DFT results

Calculations on a Cr-on-Ga substitution (Cr<sub>Ga</sub>) in β-Ga<sub>2</sub>O<sub>3</sub> (uncharged, at the octahedral gallium position, 3 unpaired e⁻) with r²SCAN yield an on-site IFC of Cr (softest axis) of 20.5 eV/Å², a Cr self-force constant in the principal direction of intermediate stiffness of 25.3 eV/Å² and an on-site IFC of Cr (stiffest axis) of 25.8 eV/Å².
With r²SCAN, we obtain for a Cr-on-Be substitution (Cr<sub>Be</sub>) in bromellite (BeO) (defect charge -1, spin magnetic moment 5 μ<sub>B</sub>) an on-site IFC of Cr (softest axis) of 12.4 eV/Å², a Cr self-force constant in the principal direction of intermediate stiffness of 12.4 eV/Å² and an on-site IFC of Cr (stiffest axis) of 17.2 eV/Å².
With GGA-PBEsol, we obtain for a Cr-on-B substitution (Cr<sub>B</sub>) in c-BN (defect charge +1, spin magnetic moment 2 μ<sub>B</sub>) (remark: from a small supercell, whose images affect the defect strongly) a Cr self-force constant (same in all directions) of 36.1 eV/Å².
With HSE, we obtain for a Cr-on-B substitution (Cr<sub>B</sub>) in cubic BP (defect charge +1, spin magnetic moment 2 μ<sub>B</sub>) (remark: from a small supercell, whose images affect the defect strongly) a Cr self-force constant (same in all directions) of 18.9 eV/Å².